First-principles data

transition-state theory on rev-vdW-DF2//r2SCAN+rVV10 gives the reaction Hf(NMe2)4 → HfC8H24N4(H)* (in which the surface's O-H bond parts, with what it took from the surface in brackets; Hf(NMe2)4 = tetrakis(dimethylamido)hafnium) at a full inhibitor layer of benzoic acid (bound by PhCOOH + OH* → C7H5O2* + H2O; 5.0 per nm²) on amorphous HfO2 surface with an OH density of 6.7 nm⁻² (1.19 nm² cell, gas at 10 Pa) (remark: not checked against measurements; a surface atom is drawn up, over an unknown barrier; from a constrained structure, not a true saddle; one patch of a glass that a learned potential made; the final products' energy is unknown; with estimated vibrations) a log10 of the net rate per site in s⁻¹, ignoring competing reactions (150 °C) of -44.6, a log10 of the net rate per site in s⁻¹, ignoring competing reactions (250 °C) of -37.2 and a log10 of the net rate per site in s⁻¹, ignoring competing reactions (350 °C) of -32.0.